We ran B3LYP-D3(BJ) saddle energies with OrbMol vibrations in Eyring rates on HF/trifluoroacetic acid at 270 °C and 3000 Pa (remark: the pressure is the additive's, beside 1,000 Pa of HF) and found that its additive-assisted fraction of nitride ER is 0.88 and its log₁₀(selectivity for nitride) is 3.48.

We ran PBE-D3 on HF in the presence of O=C(O)CCl at 20000 Pa and 170 °C (remark: the pressure is the additive's, beside 1,000 Pa of HF) and found that its additive-assisted fraction of nitride ER is 0.98, its E_TS (additive-assisted, on oxide) is -0.01 eV, its log10 of the nitride removal rate by etching (nm/min) is 1.25 and its log₁₀(selectivity for nitride) is 5.84.

When HF with O=C(O)C(F)F, 220 °C, 10000 Pa is calculated with B3LYP-D3(BJ) saddle energies with OrbMol vibrations in Eyring rates (remark: the pressure is the additive's, beside 1,000 Pa of HF), the additive-assisted fraction of nitride ER is 0.98, the log10 of the nitride removal rate by etching (nm/min) is -1.35 and the log₁₀(selectivity for nitride) is 4.98.

We ran B3LYP-D3(BJ) saddle energies with OrbMol vibrations in Eyring rates on HF in the presence of O=C(O)C(Cl)(Cl)Cl at 500 Pa and 190 °C (remark: the pressure is the additive's, beside 1,000 Pa of HF) and found that its additive-assisted fraction of nitride ER is 0.85 and its log₁₀(selectivity for nitride) is 4.83.

We ran B3LYP-D3(BJ) saddle energies with OrbMol vibrations in Eyring rates on HF in the presence of O=C(O)C(F)(F)Cl at 15000 Pa and 240 °C (remark: the pressure is the additive's, beside 1,000 Pa of HF) and found that its additive-assisted fraction of nitride ER is 0.98 and its log₁₀(selectivity for nitride) is 4.69.